{"compound": "amorphous SiO2 surface bearing 4.1 OH groups per nm²", "system": "reaction OH* + iPrOH → OiPr* + H2O (iPrOH = isopropanol), 1.45 nm² surface unit cell, gas-phase pressure of 10 Pa", "method": "transition-state theory on r²SCAN+rVV10", "remark": "this method missed its lab check on sticking probabilities; one patch of a glass that a learned potential made; the slab has a lower form", "common logarithm of the net per-site reaction rate in s⁻¹ at 150 °C, competition from other reactions ignored": -4.8, "common logarithm of the net per-site reaction rate in s⁻¹ at 250 °C, competition from other reactions ignored": -4.1, "common logarithm of the net per-site reaction rate in s⁻¹ at 350 °C, competition from other reactions ignored": -3.7, "common logarithm of the net per-site reaction rate in s⁻¹ at 450 °C, competition from other reactions ignored": -3.4}